Calculated properties

At the r2SCAN level, CaIrNa2O4 (P2/m, No. 10) shows a cohesive energy with spin-orbit coupling of 4.57 eV/atom.

At the r²SCAN+rVV10 level, WS2 (P-6m2) shows a cohesive energy with spin-orbit coupling of 5.58 eV/atom. Experimentally, WS2 (P63/mmc) has a cohesive energy of 5.71 eV per atom (heats of formation).